Computed values

DFT (r2SCAN) run on Sr6AgZn in I4/mmm finished: DOS at EF = 0.60 per eV per atom, band-structure Sommerfeld coefficient γ_band = 11.28 mJ/(mol K²)
DFT (r2SCAN) run on MgPt2Au8 in C2/m finished: Vzz(Pt) = 2.99 ×10²¹ V/m², quadrupole asymmetry parameter for platinum = 0.77
r2SCAN with spin–orbit coupling run on Ti3Co4Cu in R-3m finished: MAE density = 0.14 MJ/m³, magneto-crystalline anisotropy energy E_MCA = 0.023 meV per magnetic atom
DFT (r2SCAN) run on garnet-type Ca3Sc2Ge3O12, at 600 kelvin finished: percent 4-phonon contribution to τ⁻¹ of heat-carrying phonons = 8, coherences' conductivity κC as a percentage of total lattice thermal conductivity = 36